Computed values

At the DD-RSH-CAM level, N on O's site in alpha-SnO in P4/nmm shows a distance from the N atom to its nearest neighbour, Sn (charge -1) of 2.15 Å and a displacement of the N atom from the lattice site (charge -1) of 0.01 Å.